Calculations on hole self-trapping in AgNb(PO4)2 (space group C2/m) with DFT (r2SCAN) yield a polaron binding energy of 0.60 eV, an energy level above the valence band maximum of 1.27 eV, a lattice distortion energy of 0.67 eV and a hopping barrier of 0.14 eV. Calculations on a self-trapped electron polaron in BaCaZnP2 (space group Cmc2_1) with r2SCAN+rVV10 (remark: no self-trapped carrier was found) yield a polaron binding energy of 0.00 eV. With DFT (r2SCAN), we obtain for a self-trapped hole in BaCu6Ge2S8 (space group Pbcm) (remark: no self-trapped carrier was found) a polaron binding energy of 0.00 eV. Calculations on a self-trapped electron in Na2PtH6 (space group Fm-3m) with DFT (r2SCAN) (remark: no self-trapped carrier was found) yield a polaron binding energy of 0.00 eV. Calculations on a self-trapped electron in SrSeO3 (space group P21/c) with r2SCAN+rVV10 yield a polaron binding energy of 1.50 eV, a level position below the CBM of 3.89 eV, a lattice distortion energy of 2.39 eV and a hopping barrier of 0.97 eV. Calculations on a self-trapped electron in Sr2NbN3 (space group C2/c) with DFT (r2SCAN) yield a polaron binding energy of 0.20 eV, a level position below the CBM of 0.60 eV and a lattice distortion energy of 0.40 eV. With r2SCAN+rVV10, we obtain for a self-trapped electron in Ba3InSe4Br (space group I4/mcm) a polaron binding energy of 0.05 eV, a level position below the CBM of 0.73 eV and a lattice distortion energy of 0.68 eV. With r2SCAN+rVV10, we obtain for hole self-trapping in V2O5 (space group C2/m) a polaron binding energy of 0.32 eV, an energy level above the valence band maximum of 1.04 eV, a lattice distortion energy of 0.72 eV and a hopping barrier of 0.08 eV. With DFT (r2SCAN), we obtain for hole self-trapping in SrMoN3 (space group P1) a polaron binding energy of 0.24 eV, an energy level above the valence band maximum of 0.62 eV, a lattice distortion energy of 0.38 eV and a hopping barrier of 0.10 eV. With DFT (r2SCAN), we obtain for a self-trapped electron polaron in ZnSn2O5 (space group Cmcm) (remark: no self-trapped carrier was found) a polaron binding energy of 0.00 eV. Calculations on a self-trapped electron polaron in Rb2SrThS4 (space group P2/m) with r2SCAN+rVV10 (remark: no self-trapped carrier was found) yield a polaron binding energy of 0.00 eV. Calculations on a self-trapped electron polaron in W2O3(PO4)2 (space group Pnma) with DFT (r2SCAN) yield a polaron binding energy of 0.49 eV, a level position below the CBM of 1.14 eV, a lattice distortion energy of 0.65 eV and a hopping barrier of 0.18 eV. Calculations on a self-trapped electron polaron in HgCdTe2 (space group P-4m2) with r2SCAN+rVV10 (remark: no self-trapped carrier was found) yield a polaron binding energy of 0.00 eV. With DFT (r2SCAN), we obtain for a self-trapped hole in zircon-type LuVO4 (space group I41/amd) a polaron binding energy of 0.29 eV, an energy level above the valence band maximum of 0.81 eV and a lattice distortion energy of 0.52 eV. With DFT (r2SCAN), we obtain for a self-trapped electron polaron in CaCuAs (space group P6_3/mmc) (remark: no self-trapped carrier was found) a polaron binding energy of 0.00 eV. With DFT (r2SCAN), we obtain for a self-trapped hole in InAlP2 (space group I-42d) (remark: no self-trapped carrier was found) a polaron binding energy of 0.00 eV.